DFT results

| Crystal | System | Method | Remark | Shortest pseudocubic lattice parameter [Å] | Intermediate pseudo-cubic cell parameter [Å] | Longest pseudocubic axis [Å] |
|---|---|---|---|---|---|---|
| Sc-doped tetragonal (P42/nmc) ZrO$_{2}$ with Sc on 18.8% of cation sites and compensating vacancies on 4.69% of O sites | relaxed lattice parameters and positions (zero stress), one Zr$_{26}$Sc$_{6}$O$_{61}$ SQS, no configurational averaging | r2SCAN+rVV10 | not checked against measurements | 5.075 | 5.077 | 5.102 |
| La-doped tetragonal (P42/nmc) HfO$_{2}$ with La on 12.5% of cation sites and compensating vacancies on 3.12% of O sites | on a (001) polar-phase template at -2% epitaxial strain, in its own energetically favored orientation, one Hf$_{28}$La$_{4}$O$_{62}$ quasirandom configuration | r2SCAN meta-GGA | not checked against measurements; the tetragonal cell is distorted, and is tetragonal only on average | 5.005 | 5.184 | 5.282 |
| tetragonal (P42/nmc) Hf0.5Zr0.5O2 with Lu on 12.5% of the cation sites and compensating vacancies on 3.12% of the O sites | stress-free, one quasi-random Hf14Zr14Lu4O62 cell | r2SCAN+rVV10 | not checked against measurements | 5.095 | 5.111 | 5.121 |
| La-doped monoclinic ZrO$_{2}$ (P21/c) with La on 6.25% of cation sites and charge-compensating vacancies on 1.56% of O sites | on a (001) polar-phase template at -2% epitaxial strain, in its own energetically favored orientation, one Zr$_{30}$La$_{2}$O$_{63}$ quasirandom configuration | r2SCAN+rVV10 | not checked against measurements | 4.985 | 5.194 | 5.368 |
| antipolar HfO$_{2}$ (Pbca, No. 61) with 3.12% N occupancy of the anion positions and 1.56% of the O positions unoccupied to compensate | σ = 0, Hf$_{32}$O$_{61}$N$_{2}$ supercell | r2SCAN meta-GGA | not checked against measurements | 5.012 | 5.082 | 5.227 |
| La,Ce-codoped m-ZrO$_{2}$ (P21/c), 6.25% La and 3.12% Ce per cation site, compensating V_O on 1.56% of O sites | relaxed lattice parameters and positions (zero stress), one Zr$_{29}$La$_{2}$CeO$_{63}$ SQS, no configurational averaging | r2SCAN meta-GGA | not checked against measurements | 5.190 | 5.271 | 5.344 |
| C-substituted Pbca Hf$_{0.5}$Zr$_{0.5}$O$_{2}$ (antipolar orthorhombic), C/(all cations) = 12.5% | relaxed lattice parameters and positions (zero stress), one Hf$_{14}$Zr$_{14}$C$_{4}$O$_{64}$ SQS, no configurational averaging | DFT-LDA | not checked against measurements | 4.975 | 5.047 | 5.192 |
| monoclinic (P21/c) HfO2 with Ti on 6.25% of the cation sites | clamped to the polar phase's (111) plane at +3% biaxial strain, in its own lowest orientation, one quasi-random Hf30Ti2O64 cell | r2SCAN+rVV10 | not checked against measurements | 4.940 | 5.115 | 5.300 |
| Hf$_{0.5}$Zr$_{0.5}$O$_{2}$, tetragonal, S.G. P42/nmc | on a (001) polar-phase template at -1% epitaxial strain, in its own energetically favored orientation, one Hf$_{16}$Zr$_{16}$O$_{64}$ quasirandom configuration | DFT (PBEsol) | not checked against measurements | 4.984 | 5.075 | 5.190 |
| tetragonal (P42/nmc) HfO2 with uncompensated vacancies on 3.12% of the O sites | clamped to the polar phase's (111) plane at +2% biaxial strain, in its own lowest orientation, Hf32O62 cell | DFT-LDA | not checked against measurements; the tetragonal cell is distorted, and is tetragonal only on average | 5.013 | 5.038 | 5.143 |
| Mn-doped antipolar orthorhombic Pbca Hf$_{0.5}$Zr$_{0.5}$O$_{2}$ with 9.38% Mn on the cation sites and 4.69% charge-compensating O vacancies on the O sites | relaxed lattice parameters and positions (zero stress), one Zr$_{15}$Hf$_{14}$Mn$_{3}$O$_{61}$ SQS, no configurational averaging | DFT-LDA | not checked against measurements | 4.984 | 5.039 | 5.137 |
| La-doped monoclinic Hf$_{0.5}$Zr$_{0.5}$O$_{2}$ (P21/c) with La on 12.5% of cation sites and charge-compensating vacancies on 3.12% of O sites | on a (001) polar-phase template at -2% epitaxial strain, in its own energetically favored orientation, one Hf$_{14}$Zr$_{14}$La$_{4}$O$_{62}$ quasirandom configuration | r2SCAN+rVV10 | not checked against measurements | 5.009 | 5.182 | 5.435 |
| antipolar orthorhombic (Pbca) ZrO2 with Ti on 6.25% of the cation sites | clamped to the polar phase's (001) plane at +3% biaxial strain, in its own lowest orientation, one quasi-random Zr30Ti2O64 cell | DFT-LDA | not checked against measurements | 4.837 | 5.145 | 5.357 |
| Y-doped antipolar orthorhombic Pbca HfO$_{2}$ with 18.8% Y on the cation sites and 4.69% charge-compensating O vacancies on the O sites | relaxed lattice parameters and positions (zero stress), one Hf$_{26}$Y$_{6}$O$_{61}$ SQS, no configurational averaging | DFT-LDA | a more distorted form of the stress-free antipolar phase is lower | 5.026 | 5.072 | 5.192 |
| monoclinic HfO$_{2}$ (P21/c) alloyed with Y and Ta at 3.12% and 3.12% of the metal sites, respectively | relaxed lattice parameters and positions (zero stress), one Hf$_{30}$YTaO$_{64}$ SQS, no configurational averaging | HSE06 hybrid DFT | not checked against measurements | 5.133 | 5.177 | 5.307 |
| polar orthorhombic (Pca21) HfO$_{2}$ with Al on 6.25% of the cation sites and compensating vacancies on 1.56% of the O sites | on a (111) polar-phase template at -2% epitaxial strain, in its own energetically favored orientation, one Hf$_{30}$Al$_{2}$O$_{63}$ quasirandom configuration | DFT-LDA | not checked against measurements; the best-oriented polar phase is strongly distorted | 4.971 | 4.983 | 5.137 |